First-principles data

r2SCAN run on the N-terminated rock-salt TiN(111) / fcc Rh(111) junction, listed from the bottom up, matched at 7:9 surface cells, strained by up to 0.9%, each crystal's close-packed rows turned from the last one's by 19° (remark: an idealized interface) finished: net Bader charge per area of the lower TiN = -3.1 e/nm², net Bader charge per area of the upper Rh = 3.1 e/nm²
HSE06 (relaxed in HSE06) run on oxygen vacancy in amorphous In–Ga–Zn–O (In:Ga:Zn = 4:2:3), 168-atom supercell, sample 2 (remark: a learned potential made the glass; not checked against measurements) finished: long-range migration barrier from the deepest site (charge +2) = 1.29 eV
r2SCAN run on amorphous InGaZnO4 with a low mass density of 5.24 g cm⁻³, Zn atom (bonded to 4 O; 3.75 Å from the defect) at an O vacancy (charge 0; the missing O was bonded to 1 Ga and 2 Zn; nearest metals Ga at 1.6 Å, Zn at 1.7 Å, Zn at 2.1 Å, Zn at 2.9 Å and Ga at 3.0 Å) (remark: not checked against measurements; a learned potential made the glass; includes a lasting rearrangement of the glass; with the core hole its sign may differ) finished: initial-state Zn 1s binding-energy shift (relative to its element's mean in the defect-free film) = -0.14 eV, initial-state Zn 1s binding-energy shift (relative to the same atom without the defect) = 0.00 eV
r²SCAN+rVV10 run on lone Nb atom on a substrate-free h-BN monolayer having a single vacancy at an N site (remark: this method missed its lab check) finished: energy relative to the free atom (at the transition state for passing through) = -1.11 eV, energy relative to bulk Nb (at the transition state for passing through) = 5.65 eV, energy relative to an adatom on the pristine sheet (at the transition state for passing through) = -0.18 eV
HSE06-D3(BJ)//r²SCAN+rVV10 run on clean Si(001)-2×1, reaction SnH4(g) → SnH3* + H* (dissociative adsorption) at neighbouring atoms of two dimers in one row (bare Ge and bare Ge), 2.36 nm² cell (remark: r2SCAN+rVV10 missed its lab check on barriers; a barrierless path may exist; a state with two lone dangling bonds may have a lower, spin-polarized form) finished: activation barrier (from the adsorbed state) = 0.25 eV, transition-state energy (relative to the separated reactants) = -0.46 eV, reverse barrier = 1.49 eV
DD-r²SCAN run on A-La2O3, Vac_O, at the O site with 4 La neighbors (average distance 2.39 Å), spin moment 0 μB in the +2 charge state and 1 μB in the +1 charge state, with the +1 charge state in a metastable structure (remark: such barriers missed their lab check, and real ones can be far lower) finished: Marcus capture barrier (electron capture at charge +2) = 0.12 eV
rev-vdW-DF2 run on CH3O adlayer on the Si-terminated CoSi2(111) surface, A = 1.12 nm² (remark: the surface itself rearranges; at best metastable in rev-vdW-DF2; may be far too high, as forms that rebuild the surface were set aside) finished: work function (13.5 per nm²) = 2.63 eV, mean Bader charge per adsorbate (13.5 per nm²) = -0.79 e
rev-vdW-DF2 run on NH3* dissociation to NH2* + H* on O/Mo(110) with 8.0 O atoms/nm², A = 1.12 nm² (remark: this method missed its lab check on clean surfaces' barriers; any barrier to entering the layer is left out) finished: energy of the transition state relative to the gas-phase reactant = -0.19 eV
PBEsol ΔSCF on r²SCAN+rVV10 geometries run on H/Ru(0001) (1 ML, fcc hollow), N atom (bonded to H, and to 3 Ru of the surface) of intact adsorbed NH, coverage = 0.99/nm2 (remark: at best metastable, as a reacted form is lower; a bond of the surface opens) finished: core-level N 1s binding energy (from the Fermi level, calibrated to one measured line) = 397.71 eV
scalar-relativistic PBE0 run on an isolated pair of neutral V and Sb atoms, lowest electronic state found, head-on collision, by centre-of-mass energy (remark: not checked against measurements) finished: distance of closest approach (at 1000 eV) = 0.610 Å, distance of closest approach (at 3000 eV) = 0.4277 Å
r²SCAN+rVV10//rev-vdW-DF2 run on CH2C* → CH2* + C* on Co(0001) (remark: not checked against measurements) finished: reaction energy (each species adsorbed separately) = 1.05 eV
r²SCAN on r²SCAN+rVV10 geometries run on 180° DW on (010) in o-Hf0.929Y0.036Nb0.036O2 (Pca21), tetragonal pattern flipped at the wall, polar layers unshifted, local structure as in the Pbca phase, one random solid-solution snapshot, N = 168 sites (remark: not checked against measurements) finished: wall energy = -35 mJ/m²
PBEsol on HSE06 geometries run on diamond cubic Si (space group Fd-3m), As on Si's site next to Pt on Si's site, charge 0, spin 1/2, about Cs symmetry, nucleus: Si with 3 Si at 2.34 to 2.36 Å and 1 As at 2.38 Å, 3.88 Å from the atom with the most spin, mean of 2 alike (remark: the isotropic part lacks core polarization) finished: isotropic ²⁹Si hyperfine coupling a = -10.4 MHz, axial ²⁹Si hyperfine coupling b (A∥ = a + 2b) = -1.56 MHz
ωB97M-V/SMD//B3LYP-D4 run on the aqueous cleavage of the Si-Si bond of Si(SiH3)(OH)2-SiH3 (a cluster model of silicon) by HO2⁻ (keeping its O-O bond), 3 further explicit waters, etchant at 1 mol/L, an alternative to the lowest path found, associative path (remark: this method missed its lab check) finished: Gibbs energy barrier at 25 °C (largest rise from the reactants or any minimum reached first) = 26.9 kJ/mol
r2SCAN run on P-doped Σ9 (114)[1-10] symmetric tilt grain boundary of fcc Ir, solute replacing Ir at 0.3 Å from the GB plane, coverage of 1 atom per 1.25 nm² (remark: this method missed its lab check; the solute relaxes over 1 Å off that site) finished: segregation energy from a substitutional site in bulk Ir (negative if bound) = -1.46 eV
PBE0-D3(BJ)//ωB97X-D3(BJ) run on electron-impact fragmentation of CF3SF5 gas into the anion SF5⁻ and the cation CF3⁺, parent molecule: trifluoromethylsulfur pentafluoride (remark: not checked against measurements) finished: thermochemical threshold energy at 0 K = 7.74 eV
r2SCAN run on a-GaZnO (Ga:Zn = 1:5), Ga atom (neighbours O at 1.82, 1.83, 1.88 and 1.91 Å; nearest metal Zn at 2.75 Å; 4.31 Å from the defect) at an O vacancy holding one H (charge 0; as H on metal; the missing O was bonded to 2 Ga and 1 Zn; nearest metals Ga at 1.9 Å, Ga at 2.0 Å, Ga at 2.5 Å, Zn at 2.5 Å and Zn at 3.1 Å) (remark: a learned potential made the glass; this form is never the stable one in HSE06) finished: net s spin on the atom (in its PAW sphere) = -0.002 electrons, net p spin on the atom (in its PAW sphere) = -0.003 electrons, net d spin on the atom (in its PAW sphere) = 0.000 electrons
ωB97M-V//ωB97X-D3(BJ) run on gas-phase dissociation GeCl3(NHtBu) → GeCl3 + NHtBu (remark: not checked against measurements) finished: bond dissociation energy at 0 K = 3.38 eV
PBEsol run on Ge(001)-(2×1) surface covered with adsorbed hydrogen, band of the bend of GeH bonded to two Ge (the higher in wavenumber of 2 such; one mode per cell) at the reacting site after the step H* + H* → H2(g) (with both atoms from the first of two neighbouring top atoms that aren't dimerised (GeH-H and GeH-H); each site atom also has an outer H), simulation cell of 2.6 nm² (remark: not checked against measurements; the product may have lower forms) finished: infrared intensity (per cell, field normal to the surface) = 0.1 km/mol
PBE0-D3(BJ)/SMD//B3LYP-D4 with 12 explicit outer waters run on aqueous equilibrium HCl ⇌ Cl⁻ + H⁺ (remark: the method's mean absolute error on like measurements is 1.6 log units; a species often fell apart among outer waters) finished: pKa at 25 °C = -7.4
rev-vdW-DF2 run on Ga occupying a single Si vacancy 2.6 Å below the MnP-type RhSi(011) surface with Si termination, c > a > b cell setting (remark: this method missed its lab check on pure metals) finished: substitution energy (Ga taken from gaseous GaH3 minus 3/2 H2, Si returned to solid Si) = -0.79 eV, segregation energy (from the like site 4.2 Å deep, negative if this site is favored) = -0.01 eV
r2SCAN run on zinc-blende AlP (space group F-43m), Ge on P's site, charge -1 finished: distance from Ge to Al (the 4 nearest Al) = 2.39 Å, stretching force constant between Ge and Al (the 4 nearest Al) = 7.9 eV/Å²
ωB97M-V//ωB97X-D3(BJ) run on gaseous SnF4(NMe3), name: tetrafluoro(trimethylamine)tin finished: change in the cation's energy on relaxing from the neutral's geometry (the cation is in loosely held pieces) = -2.33 eV, change in the anion's energy on relaxing from the neutral's geometry = -1.28 eV
RPBE-D3//r²SCAN+rVV10 run on HF adsorbed on fluorinated MgO(111), with 13.1 bridging F per nm², adsorbed without dissociation, 1.09/nm² (remark: not checked against measurements) finished: adsorption energy (negative if bound) = -0.15 eV
PBEsol run on L12 Mg3In (space group Pm-3m), r2SCAN structure finished: product ρλ of resistivity and mean free path (constant mean free path) = 9.03 ×10⁻¹⁶ Ω m²
r2SCAN run on a-InGaO (In:Ga = 3:1), O atom (bonded to 4 In; to 5 In without the defect; 2.78 Å from the defect) at an O vacancy (charge +2; the missing O was bonded to 3 In; nearest metals In at 2.3 Å, In at 2.4 Å, In at 2.5 Å, In at 2.8 Å and Ga at 3.7 Å) (remark: such values missed their lab check; a learned potential made the glass; the sign means little, as η is near 1) finished: quadrupole coupling C_Q of ¹⁷O = -3.12 MHz, field-gradient asymmetry η = 0.97
ωB97M-V//r²SCAN+rVV10 run on a-Al2O3 (7.2 OH/nm²), reaction Mo(cht)(CO)3 → Mo(cht)(CO)2* + CO (Mo(cht)(CO)3 = tricarbonyl(cycloheptatriene)molybdenum) at a full inhibitor layer of (dimethylamino)trimethylsilane (bound by SiMe3(NMe2) + H* → SiC3H9* + C2H7N; 2.7 per nm²), less one molecule per cell,, supercell area of 1.11 nm² (remark: not checked against measurements; one patch of a glass that a learned potential made; the slab has a lower form) finished: reaction energy (from the separated reactants to the adsorbed products) = -0.51 eV, reaction energy (from the separated reactants to the separated products) = -0.18 eV
HSE06 ΔSCF on r²SCAN+rVV10 geometries run on β-Si3N4(0001) with 6.0 NH2 and 6.0 NH per nm², C atom (in C6H18N3Sn; bonded to 3 H and N; one of 6 alike) of the adsorbed product of the step N-H* + Sn(NMe2)4 → N-Sn(NMe2)3* + HNMe2, coverage 0.67 per nm² (remark: its lab check passed, but had no case like this; the product may have lower forms) finished: core-level C 1s binding energy (from the vacuum level of the adsorbate-free surface, calibrated to one measured line) = 290.05 eV
RPBE//r²SCAN+rVV10 run on amorphous SiO2 with 4.1 × 10¹⁴ Si-CH3 groups/cm², etch step (*O)2Si(CH3)2 + HCl(g) → (*O)2SiCl(CH3) + CH4(g) (HCl replacing CH3), attack on the 1.84 Å bond of the Si with pre-reaction bonds to O (1.64, 1.65 Å) and C (1.84, 1.85 Å), in a cell of 1.45 nm² (remark: not checked against measurements; one patch of a glass that a learned potential made; one site of one small amorphous model) finished: adsorption energy before reaction (negative if bound) = -0.03 eV
HSE06 (partly with r²SCAN force constants) + T-matrix and Boltzmann transport run on AlN, Si_N, q = -1, defect density 1×10²⁰ cm⁻³, without phonon-carrier scattering (remark: the same calculation in r2SCAN missed its lab check on dopants that give free carriers; the defect's scattering is probably a little low; the change in the bonds probably reaches beyond the atoms calculated) finished: mean phonon-defect scattering rate from the force-constant change alone (2 THz) = 0.96 ns⁻¹, mean phonon-defect scattering rate from the force-constant change alone (3 THz) = 6.3 ns⁻¹, mean phonon-defect scattering rate from the force-constant change alone (4 THz) = 31 ns⁻¹, mean phonon-defect scattering rate from the force-constant change alone (6 THz) = 210 ns⁻¹, mean phonon-defect scattering rate from the force-constant change alone (8 THz) = 150 ns⁻¹, mean phonon-defect scattering rate from the force-constant change alone (12 THz) = 120 ns⁻¹
scalar-relativistic PBE0 run on isolated neutral Al–Ca diatomic system, lowest electronic state found, relative to the separated-atom limit (remark: not checked against measurements) finished: interaction energy (1.6 Å apart) = 9.021 eV, interaction energy (1.8 Å apart) = 4.916 eV, interaction energy (2 Å apart) = 2.419 eV, interaction energy (2.2 Å apart) = 0.924 eV, interaction energy (2.4 Å apart) = 0.112 eV, interaction energy (2.6 Å apart) = -0.237 eV
B2GP-PLYP-D3(BJ)//ωB97X-D3(BJ) run on dissociative ionization of gaseous GeH2(SiH3) by electron impact to give GeH2 + SiH3⁺ + 2 e⁻ (remark: not checked against measurements) finished: thermochemical threshold energy at 0 K = 10.13 eV